| compound | symmetry | case | method | remark | E_form [eV] |
|---|---|---|---|---|---|
| GaIn3Se3S | #156 | neutral missing Ga atom (V_Ga), relative to the pure elements, supercell of 32 atoms | DFT (r2SCAN) | doubtful: it includes the strain energy of another functional's geometry | 2.47 |
| Sn3SiGe4 | #8 | neutral Sn antisite on the Si site (Sn_Si), relative to the pure elements, supercell of 32 atoms | DFT (r2SCAN) | - | 0.07 |
| NbWMo2S8 | Pmm2 | neutral Li interstitial, 24-atom cell, from the pure elements | rev-vdW-DF2 | doubtful: the cells may differ in a second way, such as a distortion that only some of them made, so their differences needn't come from the stated change | -2.06 |
| GaIn3Sb4 | #160 | neutral missing In atom (V_In) (site 1 of 3), relative to the pure elements, supercell of 32 atoms | DFT-PBEsol | - | 2.06 |
| SnSiO4 | #3 | neutral missing Sn atom (V_Sn) (site 1 of 2), relative to the pure elements, supercell of 36 atoms | DFT (r2SCAN) | doubtful: it includes the strain energy of another functional's geometry | 9.09 |
| AsSbSTe2 | - | neutral missing S atom (V_S) in a sheet, biaxial strain ε∥ = +1.5%, cell size 35 atoms, pure-element references | PBE+D3(BJ) | doubtful: it includes the strain energy of another functional's geometry | 1.30 |
| Mn2Cu2AsSb | #99 | neutral missing Cu atom (V_Cu), relative to the pure elements, supercell of 24 atoms | DFT-PBEsol | - | -0.22 |
| Ni3CoGeSi3 | #6 | neutral Ge antisite on the Ni site (Ge_Ni) (next to 2 Co, 2 Ge, 2 Ni and 4 Si), relative to the pure elements, supercell of 32 atoms | r2SCAN+rVV10 | doubtful: it includes the strain energy of another functional's geometry | 3.02 |
| Al3InO6 | #146 | neutral missing Al atom (V_Al) (site 2 of 3), relative to the pure elements, supercell of 40 atoms | PBE+D3 | doubtful: it includes the strain energy of another functional's geometry | 11.88 |
| YB6 | #221 | neutral missing Y atom (V_Y), Y-rich environment, 28 atoms per supercell | SevenNet-0 (machine-learned potential) | - | 2.61 |
| Al5CuMoW | #123 | neutral Al antisite on the W site (Al_W), relative to the pure elements, supercell of 32 atoms | PET-MAD-S 1.6 (machine-learned potential) | - | 1.00 |
| InAlN2 | I-42d | neutral In vacancy, 32-atom cell, from the pure elements | MACE-MPA-0 (machine-learned potential) | - | 5.41 |
| Ge3SiO8 | C2 | neutral O vacancy (site 3 of 4), 24-atom cell, from the pure elements | PBE+D3 | doubtful: it includes the strain energy of another functional's geometry | 3.91 |
| Ti3ZrO8 | #6 | neutral missing Ti atom (V_Ti) (site 2 of 3), relative to the pure elements, supercell of 24 atoms | DFT-PBEsol | - | 13.85 |
| 3C-SiC | F-43m | neutral Si vacancy, 54-atom cell, C-rich | AM05 | doubtful: it includes the strain energy of another functional's geometry | 7.35 |
| In3P2As | #8 | neutral missing As atom (V_As), relative to the pure elements, supercell of 30 atoms | DFT-PBE | doubtful | 2.38 |
| AgNO2 | #44 | neutral missing O atom (V_O), relative to the pure elements, supercell of 32 atoms | SevenNet-0+D3(BJ) (machine-learned potential) | - | 2.38 |
| GaInN2 | #156 | neutral missing In atom (V_In) (site 1 of 3), relative to the pure elements, supercell of 36 atoms | DFT (LDA) | doubtful: it includes the strain energy of another functional's geometry | 6.90 |
| AlGaInN3 | #8 | neutral missing Ga atom (V_Ga) (site 2 of 2), relative to the pure elements, supercell of 36 atoms | DFT-PBE | doubtful | 7.03 |
| In3GaP4 | P-43m | neutral O interstitial, 32-atom cell, from the pure elements | DFT-PBEsol | - | -1.57 |
| BiIn2 | #194 | neutral missing Bi atom (V_Bi), In-rich environment, 36 atoms per supercell | r2SCAN+D4 | doubtful: it includes the strain energy of another functional's geometry | 0.61 |
| W2ZnCdO8 | #3 | neutral missing O atom (V_O) (site 1 of 4), relative to the pure elements, supercell of 24 atoms | DFT-PBE | doubtful: it includes the strain energy of another functional's geometry | 3.83 |
| Ga3Y | #194 | neutral missing Y atom (V_Y), Ga-rich environment, 24 atoms per supercell | AM05 | doubtful: it includes the strain energy of another functional's geometry | 0.86 |
| SnZrS3Se | #156 | neutral missing S atom (V_S) (site 1 of 3), relative to the pure elements, supercell of 24 atoms | PET-OMat-S+D3(BJ) (machine-learned potential) | - | 1.88 |
| CoTiZrSi2 | #119 | neutral Si antisite on the Ti site (Si_Ti), relative to the pure elements, supercell of 25 atoms | SevenNet-0 (machine-learned potential) | - | 1.17 |
| fcc Al | - | neutral O interstitial (O_i), relative to the pure elements, supercell of 27 atoms | SCAN | doubtful: it includes the strain energy of another functional's geometry | -3.85 |
| GaAl3N4 | R-3m | neutral Ga vacancy, 32-atom cell, from the pure elements | DFT-PBE | - | 4.73 |
| CuAu-ordered GaAlAs2 | #115 | neutral missing Ga atom (V_Ga), relative to the pure elements, supercell of 32 atoms | DFT-PBE | - | 3.59 |
| Al4ZnMgO8 | #216 | neutral missing O atom (V_O) (next to 3 Al and 1 Mg), relative to the pure elements, supercell of 28 atoms | DFT-PBEsol | doubtful | 6.79 |
| GeSi5 | #10 | neutral Si antisite on the Ge site (Si_Ge), Si-rich environment, 24 atoms per supercell | DFT-PBEsol | doubtful: it includes the strain energy of another functional's geometry | 0.10 |
| Zr8C3N5 | #1 | neutral missing C atom (V_C) (site 3 of 3), relative to the pure elements, supercell of 32 atoms | DFT (r2SCAN) | doubtful: it includes the strain energy of another functional's geometry | 1.75 |
| ReMoS3Se | #156 | neutral Mo antisite on the Re site (Mo_Re), relative to the pure elements, supercell of 24 atoms | PBE+D3(BJ) | doubtful: the reference from which the result counts may be unsound | -2.12 |